[rev-vdW-DF2//r²SCAN+rVV10] ScF3(s) [Pm-3m], etch reaction ScF3(s) + 2 CF3COOH(g) → ScF(CF3COO)2(g) + 2 HF(g) (remark: only r2SCAN+rVV10 has a lab check's verdict): ΔE_rxn per atom removed (overall reaction) = 2.94 eV
[ωB97M-V//r²SCAN+rVV10] fluorinated monoclinic ZrO2(-111), with 18.0 F per nm², reaction Zr* + 4 F* + 3 Hhfac(g) → Zr vacancy + ZrF(hfac)3(g) + 3 HF(g) at a top Zr atom (originally bonded to 6 F; already out on the surface, 6.4 Å from its lattice site), in a rebuilt form of the surface, 1.33 nm² cell (remark: r2SCAN+rVV10 missed its lab check on which materials etch; the surface has many rebuilt forms, and lower ones may exist; the surface is metastable, as it has a lower form): ΔE_rxn per atom removed (overall reaction) = 1.90 eV
[HSE06-D3(BJ)//r²SCAN+rVV10] GaF3(s) [R-3c], etch reaction GaF3(s) + 2 Htfac(g) → GaF(tfac)2(g) + 2 HF(g) (tfac = trifluoroacetylacetonate) (remark: only r2SCAN+rVV10 has a lab check's verdict): ΔE_rxn per atom removed (overall reaction) = 1.52 eV
[r²SCAN+rVV10] SnF4(s) [I4/mmm], etch reaction SnF4(s) + NH3(g) → SnF3(NH2)(g) + HF(g): ΔE_rxn per atom removed (overall reaction) = 2.46 eV